RuCp2 adsorbed on bare α-quartz SiO2(0001), closed by siloxane bridges, coverage 0.70 × 10¹⁴ cm⁻², molecular state
functional: RPBE-D3//r2SCAN+rVV10
remark: not checked against measurements
adsorbate binding energy Eb (more negative = stronger binding): -0.49 eV

SiMe3(NMe2) adsorbed on hydroxylated α-Al2O3(0001), with 15.3 bridging OH per nm², coverage 0.73 × 10¹⁴ cm⁻², molecular state
functional: RPA@PBEsol//r2SCAN+rVV10
remark: not checked against measurements
adsorbate binding energy Eb (more negative = stronger binding): -0.52 eV

B2H6 adsorbed on 4H-SiC(0001) with monolayer H termination of the top Si atoms, coverage 1.02 × 10¹⁴ cm⁻², molecular state
functional: HSE06-D3//r2SCAN+rVV10
remark: not checked against measurements
adsorbate binding energy Eb (more negative = stronger binding): -0.23 eV

acetylacetone (enol) adsorbed on hydroxylated wurtzite ZnO(0001), with 5.6 bridging OH per nm², coverage 0.92 × 10¹⁴ cm⁻², molecular state
functional: rev-vdW-DF2//r2SCAN+rVV10
remark: not checked against measurements; the slab has an unscreened polarization field; at best metastable, as a reacted form is lower in r2SCAN+rVV10; a bond of the surface opens
adsorbate binding energy Eb (more negative = stronger binding): -1.17 eV

HfCl4 adsorbed on hydroxylated monoclinic HfO2(-111), with 2.3 terminal OH and 2.3 bridging OH per nm², coverage 0.76 per nm², intact
functional: RPBE-D3//r2SCAN+rVV10
remark: not checked against measurements; partly dissociated, with a bond stretched by over 18%; at best metastable, as a reacted form is lower in r2SCAN+rVV10; a bond of the surface opens
adsorbate binding energy Eb (more negative = stronger binding): -2.37 eV

Hf(NEtMe)4 adsorbed on bare cubic TaN(100), distorted, coverage 0.65 per nm², intact
functional: vdW-DF2
remark: the same calculation in r2SCAN+rVV10 missed its lab check; the thin slab distorts; the surface is metastable, as it has a lower form
adsorbate binding energy Eb (more negative = stronger binding): -2.39 eV

N,N'-diisopropyl-N'',N''-dimethylguanidine adsorbed on bare Cu(111), coverage 0.67 per nm², intact
functional: rev-vdW-DF2
remark: the same calculation in r2SCAN+rVV10 missed its lab check
adsorbate binding energy Eb (more negative = stronger binding): -1.13 eV

N2O* on Cl-precovered Rh(111), 6.0 Cl nm⁻², 1.01 nm² surface supercell
functional: RPBE//rev-vdW-DF2
remark: the same calculation in rev-vdW-DF2 missed its lab check on clean surfaces
adsorption energy ΔE_ads (exothermic negative): 0.05 eV
adsorption energy relative to that on the clean surface (positive = destabilized): -0.18 eV

Hf(OtBu)4 adsorbed on amorphous Si3N4 with 4.3 NH2 and 4.3 NH per nm², coverage 0.43 × 10¹⁴ cm⁻², molecular state
functional: rev-vdW-DF2//r2SCAN+rVV10
remark: not checked against measurements; one small patch, and a learned potential made the glass; the surface is metastable, as it has a lower form
adsorbate binding energy Eb (more negative = stronger binding): -0.91 eV

BMe3 adsorbed on Ru(0001), with a quarter layer of O in hcp hollows (2×2), coverage 0.99 × 10¹⁴ cm⁻², molecular state
functional: r2SCAN+rVV10
remark: not checked against measurements
adsorbate binding energy Eb (more negative = stronger binding): -0.81 eV

atomic Br adsorbed on Si/Ti-terminated C54-TiSi2(131) (axes a < b < c)
functional: rev-vdW-DF2
remark: this method missed its lab check
adsorption energy ΔE_ads (exothermic negative): -3.78 eV
E_form using HBr gas and H2 gas as references: -2.09 eV

Si(OEt)4 adsorbed on bare NiSi(010), in the setting Pnma, whose b is the shortest axis, coverage 0.44 per nm², intact
functional: vdW-DF2
remark: not checked against measurements; the thin slab distorts; the surface is metastable, as it has a lower form
adsorbate binding energy Eb (more negative = stronger binding): -0.72 eV

HCl adsorbed on fluorinated bixbyite Y2O3(111) with 9.3 F per nm², coverage 0.52 × 10¹⁴ cm⁻², molecular state
functional: HSE06-D3//r2SCAN+rVV10
remark: not checked against measurements; one of several forms of this termination; at best metastable, as a reacted form is lower in r2SCAN+rVV10; a bond of the surface opens
adsorbate binding energy Eb (more negative = stronger binding): -0.59 eV

F/monolayer WSe2 (freestanding), 0.66/nm² coverage
functional: RPBE-D3//r2SCAN+rVV10
remark: not checked against measurements
adsorbate binding energy Eb (more negative = stronger binding): -1.63 eV
adsorption energy relative to ½ F2: -0.65 eV

tricarbonyl(2,3-dimethylbutadiene)ruthenium adsorbed on bare Mo(110), coverage 0.89 × 10¹⁴ cm⁻², molecular state
functional: r2SCAN+rVV10 in VASP
remark: this method missed its lab check; at best metastable, as a reacted form is lower in r2SCAN+rVV10
adsorbate binding energy Eb (more negative = stronger binding): -5.62 eV

CH3 adsorbed on Si-terminated HfSi(210) (axes b < c < a)
functional: RPBE//rev-vdW-DF2
remark: the same calculation in rev-vdW-DF2 missed its lab check
adsorption energy ΔE_ads (exothermic negative): -1.33 eV
E_form using CH4 gas and H2 gas as references: 1.04 eV